Computed values

* NbIrCo2 [Amm2]: DFT-r2SCAN cell volume per atom 13 Å^3/atom
* C4H5N3O2 [P1], +1% uniaxial strain along [010]: DFT (LDA) computed smallest direct gap 2.287 eV
* Cu3RhTiHf [P4mm], on the lattice of HfTiRhAu3: DFT-PBEsol DOS near EF (about ±0.2 eV) 0.641 states/eV per atom, spin polarization P close to the Fermi level 17.93 %, maximum site-projected spin moment 0.220 μ_B
* MnCuRb2Cl6 [P-3m1]: PBEsol+SOC computed band gap 0.0 eV